Computed values

Crystal; Case; Theory; Remark; Result
organosilicate glass (SiCOH) with one methyl group to each Si (modelled as Si22C22O33H66); one CH4 molecule, at one cell's lowest site, centred 2.1 Å from the nearest atom of the undisturbed glass, closest contact H to H 2.43 Å, at rest; r2SCAN+rVV10; the glass is a bond-switching model; "net charge of the molecule from Bader analysis 0.00 e; longest molecular bond length 1.093 Å; maximum displacement d_max of any glass atom 0.57 Å; energy cost of deforming the glass 0.06 eV"
bare Cu(111) slab; "surface Cu atom (bonded to 9 Cu, and to Si of the adsorbate; level with the adsorbate-free surface's top heavy atom; Cu-Cu 2.49 to 2.59 Å, Cu-adsorbate Si 2.36 Å; one of 2 alike) beside reacted Si2H6 (split into 2 × SiH3 (on Cu)), coverage 1.14 per nm²"; r2SCAN on r2SCAN+rVV10 geometries; other products may be lower; "ground-state partial charge on Cu from Bader analysis -0.10 e; Bader charge of Cu with the core hole (hole charge included) 0.42 e"